According to B3LYP-D4/C-PCM, the fifth intermediate in the aqueous cleavage of the Si-N bond of Si(NH2)3-N(SiH3)2 (a cluster model of silicon nitride) by HF with H3O⁺ (3 further explicit waters, etchant at 1 mol/L, its parts already together, associative path; at this point: adduct) has a d(Si–N) for the bond to the leaving group of 2.006 Å.